- Ru(10-11) with one Ru atom 4.4 Å below the surface replaced by Nb: rev-vdW-DF2 z(Nb) − z(top atoms of clean surface) -4.35 Å, Nb displacement from the ideal lattice site 0.03 Å, nearest-neighbor Nb–Ru distance 2.67 Å, Bader net atomic charge Q(Nb) 1.19 e, maximum atomic displacement d_max in the host 0.06 Å